Computed values

crystal; space group; method; result
monoclinic GeLi3O5V; C2/m, no. 12; r²SCAN+U+rVV10; mean atomic volume 8.6 Å³/atom
tetragonal CeCoSi; P4/nmm, no. 129; DFT-r2SCAN; ΔHf -0.64 eV/atom
orthorhombic BeF4LiRb; Pna21, no. 33; PBE0; net magnetic moment μ 0.00 μ_B/atom
CsTl2SbF6; P-1; r²SCAN+rVV10; mean atomic volume 20.2 Å³/atom